First-principles data

Crystal  Case  Method  Remark  Result
isolated system of one neutral molybdenum atom and one neutral cadmium atom  lowest-energy state found, zero impact parameter, as a function of c.m. collision energy  scalar-relativistic r²SCAN  not checked against measurements  distance of closest approach at 1 eV 2.286 Å; distance of closest approach at 3 eV 2.082 Å; distance of closest approach at 10 eV 1.796 Å; distance of closest approach at 30 eV 1.502 Å; distance of closest approach at 100 eV 1.186 Å; distance of closest approach at 300 eV 0.931 Å
isolated system of one neutral selenium atom and one neutral tantalum atom  lowest-energy state found, zero impact parameter, as a function of c.m. collision energy  scalar-relativistic CCSD(T)  not checked against measurements  distance of closest approach at 1000 eV 0.671 Å
isolated system of one neutral zirconium atom and one neutral lanthanum atom  lowest-energy state found, zero impact parameter, as a function of c.m. collision energy  scalar-relativistic Hartree-Fock  not checked against measurements  distance of closest approach at 1 eV 2.286 Å; distance of closest approach at 3 eV 2.095 Å; distance of closest approach at 10 eV 1.832 Å; distance of closest approach at 30 eV 1.566 Å; distance of closest approach at 100 eV 1.261 Å; distance of closest approach at 300 eV 0.980 Å
isolated system of one neutral chromium atom and one neutral zinc atom  lowest-energy state found, zero impact parameter, as a function of c.m. collision energy  scalar-relativistic MP2  not checked against measurements  distance of closest approach at 1 eV 2.042 Å; distance of closest approach at 3 eV 1.825 Å; distance of closest approach at 10 eV 1.535 Å; distance of closest approach at 100 eV 0.971 Å; distance of closest approach at 300 eV 0.735 Å; distance of closest approach at 1000 eV 0.525 Å
isolated system of one neutral hydrogen atom and one neutral lutetium atom  lowest-energy state found, zero impact parameter, as a function of c.m. collision energy  scalar-relativistic r²SCAN  not checked against measurements  distance of closest approach at 1 eV 1.251 Å; distance of closest approach at 3 eV 1.161 Å; distance of closest approach at 10 eV 0.977 Å; distance of closest approach at 30 eV 0.760 Å; distance of closest approach at 100 eV 0.537 Å; distance of closest approach at 300 eV 0.3634 Å
isolated system of one neutral iron atom and one neutral antimony atom  lowest-energy state found, zero impact parameter, as a function of c.m. collision energy  scalar-relativistic LDA  not checked against measurements  distance of closest approach at 1000 eV 0.615 Å; distance of closest approach at 3000 eV 0.4412 Å
an isolated pair of neutral In and Os atoms  lowest electronic state found, head-on collision, by centre-of-mass energy  scalar-relativistic CCSD(T)  not checked against measurements; lacks spin-orbit coupling, which matters here; less sure, as one determinant describes the pair poorly  distance of closest approach at 1 eV 2.059 Å; distance of closest approach at 3 eV 1.956 Å; distance of closest approach at 30 eV 1.528 Å
isolated system of one neutral nitrogen atom and one neutral selenium atom  lowest-energy state found, zero impact parameter, as a function of c.m. collision energy  scalar-relativistic MP2  not checked against measurements  distance of closest approach at 1 eV 1.308 Å; distance of closest approach at 3 eV 1.264 Å; distance of closest approach at 10 eV 1.165 Å; distance of closest approach at 30 eV 1.020 Å; distance of closest approach at 100 eV 0.812 Å; distance of closest approach at 1000 eV 0.3934 Å
isolated system of one neutral oxygen atom and one neutral rhodium atom  lowest-energy state found, zero impact parameter, as a function of c.m. collision energy  scalar-relativistic r²SCAN  not checked against measurements  distance of closest approach at 1 eV 1.326 Å; distance of closest approach at 3 eV 1.285 Å; distance of closest approach at 10 eV 1.185 Å; distance of closest approach at 30 eV 1.034 Å; distance of closest approach at 100 eV 0.827 Å; distance of closest approach at 300 eV 0.643 Å
isolated system of one neutral hydrogen atom and one neutral oxygen atom  lowest-energy state found, zero impact parameter, as a function of c.m. collision energy  scalar-relativistic Hartree-Fock  not checked against measurements  distance of closest approach at 1000 eV 0.0766 Å
isolated system of one neutral niobium atom and one neutral barium atom  lowest-energy state found, zero impact parameter, as a function of c.m. collision energy  scalar-relativistic Hartree-Fock  not checked against measurements  distance of closest approach at 1000 eV 0.714 Å; distance of closest approach at 3000 eV 0.511 Å
isolated system of one neutral potassium atom and one neutral yttrium atom  lowest-energy state found, zero impact parameter, as a function of c.m. collision energy  scalar-relativistic CCSD(T)  not checked against measurements  distance of closest approach at 1 eV 2.561 Å; distance of closest approach at 3 eV 2.169 Å; distance of closest approach at 10 eV 1.779 Å; distance of closest approach at 30 eV 1.438 Å; distance of closest approach at 100 eV 1.091 Å; distance of closest approach at 300 eV 0.817 Å